{"compound": "Si–Si bond cleavage in the silicon cluster model SiH2(SiH3)-SiH3 by two HF molecules in aqueous solution", "system": "explicit solvation by 3 extra waters, 1 molar etchant in preassociated form, direct channel, not via an adduct", "method": "PBE0-D3(BJ)/SMD//B3LYP-D4", "remark": "this method missed its lab check; the change with temperature is unreliable", "log10 of the Eyring rate per bond in s⁻¹ (80 °C, 1 mol/L of preassociated etchant)": -7.2}
{"compound": "amorphous In-Ga-Zn oxide (In:Ga:Zn = 3:1:2)", "system": "O atom (bonded to 1 Ga and 2 Zn; 3.04 Å from the defect) at an O vacancy (charge +2; the missing O was bonded to 3 In and 1 Ga; nearest metals Ga at 2.2 Å, In at 2.3 Å, In at 2.4 Å, In at 2.5 Å and Zn at 3.2 Å)", "method": "DFT-r2SCAN", "remark": "such values missed their lab check; a learned potential made the glass", "quadrupole coupling C_Q of ¹⁷O [MHz]": 5.01, "field-gradient asymmetry η": 0.15}
{"compound": "O-covered Ir(111) (0.25 ML, fcc sites, 2×2)", "system": "surface Ir atom (bonded to 9 Ir, and to B of the adsorbate; 1.2 Å below the adsorbate-free surface's top heavy atom) beside reacted BH3 (split into B (on Ir and O), 2 × H (on Ir) and OH (with O from the slab, with no bond to the surface)), 0.98 nm⁻² coverage", "method": "PBEsol ΔSCF on r²SCAN+rVV10 geometries", "remark": "its lab check passed, but had no case like this; other products may be lower", "core-level Ir 4f7/2 binding energy (from the Fermi level, calibrated to one measured line) [eV]": 60.46, "core-level Ir 4f7/2 binding-energy shift (relative to the substrate's own line) [eV]": -0.35}
{"compound": "amorphous HfO2 with 6.7 OH per nm²", "system": "etch step HF(g) → F (on 1 Hf) + H (on 1 O) (HF splitting its H-F bond, starting over Hf and O), 1.19 nm² cell", "method": "HSE06-D3(BJ)//r²SCAN+rVV10", "remark": "not checked against measurements; one patch of a glass that a learned potential made", "adsorption energy before reaction (negative if bound) [eV]": -0.84, "reaction energy (from the separated reactants to the product) [eV]": -0.96}
{"compound": "pristine Cu(111)", "system": "ordered monolayer of the carboxylic acid C19H38O2 (R-COOH → RCOO* + ½ H2, R = octadecyl), molecular coverage 4.55 nm⁻², 1 per periodic cell", "method": "rev-vdW-DF2", "remark": "this kind of calculation missed its lab check", "monolayer thickness (from the uncoated surface's top atom to the molecules', not counting H) [Å]": 20.5}
{"compound": "one Pt atom on free-standing monolayer h-BN with a 21.8° tilt boundary of pentagons and heptagons, with B-B bonds", "method": "HSE06+rVV10 on r²SCAN+rVV10 geometries", "remark": "the same calculation in r2SCAN+rVV10 missed its lab check", "binding energy (at its deepest site, against the free atom, positive if bound) [eV]": 3.26, "energy relative to the free atom (at the transition state for passing through) [eV]": 0.07, "energy relative to an adatom on the pristine sheet (at its deepest site) [eV]": -1.71, "energy relative to an adatom on the pristine sheet (at the transition state for passing through) [eV]": 1.62}
{"compound": "the reaction CH3C(O)CHC(CH2)O* → CH2C(O)CHC(CH2)O* + H* on Mo(111)", "method": "RPBE//rev-vdW-DF2", "activation barrier from the adsorbed reactant [eV]": 0.35}
{"compound": "rutile polymorph of TiO2", "system": "(111)-oriented film at 25% of the full misfit strain on RuO2, C2/m symmetry, axes of the ideal rutile cell, a ≤ b", "method": "DFT (LDA)", "remark": "the same calculation in r2SCAN+rVV10 missed its lab check; r2SCAN+rVV10 missed a lab check of how strain shifts anatase's soft mode; undoped rutile TiO2 comes out much too soft", "soft-mode frequency along a [cm-1]": 109, "soft-mode frequency along b [cm-1]": 109, "soft-mode frequency along c [cm-1]": 87, "soft-mode share of the ionic permittivity along a": 0.64, "soft-mode share of the ionic permittivity along b": 0.64, "soft-mode share of the ionic permittivity along c": 0.28}
{"compound": "H/Si(111) at a coverage of one H on every top-layer Si atom", "system": "etch step H2O2(g) → H2O (near the surface, with no covalent bond to it) + O (on a further Si and a further H), with the surface's Si-H parted (the first reaction of H2O2 near the Si-Si back bond of (*Si)Si(OH)3; once the site has reacted with 2 H2O), computational cell spanning 1.15 nm² in the surface plane", "method": "rev-vdW-DF2//r²SCAN+rVV10", "remark": "r2SCAN+rVV10 missed its lab check on barriers; another bond may react more easily", "activation barrier (from the adsorbed state) [eV]": 0.51, "transition-state energy (relative to the separated reactants) [eV]": -0.08, "reverse barrier [eV]": 4.58}
{"compound": "amorphous 3:1:1 indium-gallium-zinc oxide", "system": "In atom (bonded to 5 O; to 6 O without the defect; 2.23 Å from the defect) at an O vacancy (charge 0; the missing O was bonded to 3 In; nearest metals In at 1.7 Å, In at 1.8 Å, In at 2.2 Å, In at 3.2 Å and Ga at 3.6 Å)", "method": "DFT-r2SCAN", "remark": "not checked against measurements; a learned potential made the glass; with the core hole its sign may differ", "initial-state In 1s binding-energy shift (relative to its element's mean in the defect-free film) [eV]": 0.25, "initial-state In 1s binding-energy shift (relative to the same atom without the defect) [eV]": 0.67}
{"compound": "ionization equilibrium La(OH)3(H2O)4 ⇄ H⁺ + La(OH)4(H2O)⁻ + 2 H2O in aqueous medium", "method": "PBE0-D3(BJ)/SMD//B3LYP-D4 with no outer waters and a literature proton hydration energy", "remark": "the same calculation in ωB97M-V/SMD missed its lab check; the method's mean absolute error on like measurements is 4.1 log units", "pKa at 25 °C": 12.3}
{"compound": "GaAs (F-43m) with Sn on 3.12% of the Ga sites (6.9×10²⁰ cm⁻³)", "system": "periodic array of neutral dopants, at the undoped r2SCAN lattice, no spin-orbit coupling", "method": "TASK on r²SCAN geometries", "remark": "not checked against measurements", "Fermi level above the conduction band edge (undoped host with as many electrons in rigid bands) [eV]": 0.656, "density of states at the Fermi level (undoped host with as many electrons in rigid bands) [per eV per cm³]": 3.4e+21}
{"compound": "Rh", "space_group": "Fm-3m", "system": "single Rh self-diffusion hop by the vacancy mechanism, jump vector (0, 0.5, 0.5) in fractional coordinates, jump length 2.69 Å", "method": "DFT-PBEsol", "remark": "not checked against measurements", "energy barrier [eV]": 1.96}
{"compound": "solution reaction NH3 + Si(OH)3(OB(OH)2) → B(OH)2(NH2) + Si(OH)4 (solvent: water)", "system": "1 M in pure H2O, no dissociation, no explicit solvent waters", "method": "LC-ωPBE-D3(BJ)/SMD//B3LYP-D4", "remark": "checked against only a few measurements", "Gibbs energy of reaction at 25 °C [kJ/mol]": 14.0}
{"compound": "CH3CO(a) → CH3(a) + CO(a) on the tungsten (110) surface", "method": "r²SCAN+rVV10//rev-vdW-DF2", "remark": "the same calculation in rev-vdW-DF2 missed its lab check", "activation barrier from the adsorbed reactant [eV]": 1.53}
{"compound": "a free-standing (01-12) film of 8 cation layers cut from α (corundum, R-3c) Al2O3", "system": "indexed on a 4.8 × 4.8 × 13.0 Å cell, with 2 HF taken up on each face per 24 Å² cell", "method": "r²SCAN+rVV10", "remark": "not checked against measurements", "effective coordination number in cation layer 1 (counted from the surface, mean of both faces)": 5.2, "effective coordination number in cation layer 2 (counted from the surface, mean of both faces)": 5.8, "effective coordination number in cation layer 3 (counted from the surface, mean of both faces)": 5.8, "effective coordination number in cation layer 4 (counted from the surface, mean of both faces)": 5.8}
{"compound": "Σ17 [1-10](334) symmetric tilt grain boundary in CsCl-type RhAl", "method": "DFT-PBEsol", "remark": "not checked against measurements; a lower structure may exist", "work of separation [J/m²]": 3.28}
{"compound": "wurtzite GaN", "space_group": "P63mc", "system": "Mn-for-Ga substitution complexed with a vacant Ga site, spin state with total moment 1 μB for defect charge +2 and 2 μB for defect charge +1", "method": "DD-r²SCAN", "remark": "the spin is unsure; may be a broken-symmetry spin state", "transition level above valence band (+2/+1) [eV]": 0.86, "transition level below conduction band (+2/+1) [eV]": 2.83}
{"compound": "rhombohedral YOF", "system": "W interstitial", "method": "DFT-HSE06", "remark": "this charge state isn't settled", "distance from the W atom to its nearest neighbour, O (charge 0) [Å]": 2.24}
{"compound": "layered hexagonal (held flat) GaN with Zn on 25% of the cation sites and Hf on 25% of the cation sites", "system": "stress-free, one quasi-random Ga24Zn12Hf12N48 cell", "method": "DFT-PBEsol", "remark": "not checked against measurements", "lattice constant a [Å]": 3.445, "lattice constant c [Å]": 4.645}
{"compound": "V_O in a-InGaZnO4 (cooling rate 270 K/ps)", "system": "realization no. 4 of the 168-atom cell", "method": "HSE06 + transition-state theory with r²SCAN prefactors", "remark": "a learned potential made the glass; not checked against measurements; corrected for the glass's own relaxation", "log10 of the defect's diffusivity in cm²/s (at 100 °C, Fermi level at the conduction band minimum, with trapping at charge 0)": -25.8, "log10 of the defect's diffusivity in cm²/s (at 200 °C, Fermi level at the conduction band minimum, with trapping at charge 0)": -20.7, "log10 of the defect's diffusivity in cm²/s (at 300 °C, Fermi level at the conduction band minimum, with trapping at charge 0)": -17.3, "log10 of the defect's diffusivity in cm²/s (at 400 °C, Fermi level at the conduction band minimum, with trapping at charge 0)": -15.0}
{"compound": "Al(C2H5)Cp adsorbed on Al-terminated γ-TiAl(110)", "method": "rev-vdW-DF2", "remark": "some starts fell apart, so it may be short-lived", "shortest bond from adsorbate Al to surface Al [Å]": 2.61, "shortest bond from adsorbate Al to surface Ti [Å]": 2.65, "shortest bond from adsorbate C to surface Al [Å]": 2.51, "longest Al-C bond length within the adsorbate [Å]": 2.18, "longest C-C bond length within the adsorbate [Å]": 1.53}
{"compound": "hydroxylated monoclinic ZrO2 (-111) facet with 4.5 μ-OH groups per nm²", "system": "O atom (in HO2; bonded to H and O, and to Zr of the surface; donating an H bond to O) of reacted H2O2 (split into HO2 (on Zr) and H (on O)), 0.75 nm⁻² coverage", "method": "HSE06 ΔSCF on r²SCAN+rVV10 geometries", "remark": "not checked against measurements; other products may be lower; less sure, as electrons probably drifted into a level that the hole pulls down", "core-level O 1s binding-energy shift (relative to O bonded to H and O in gaseous H2O2) [eV]": -2.78}
{"compound": "gaseous CF3OO⁺", "system": "in loosely held pieces, cation of: trifluoromethylperoxyl radical", "method": "ωB97M-V//ωB97X-D3(BJ)", "ground-state spin multiplicity": 3}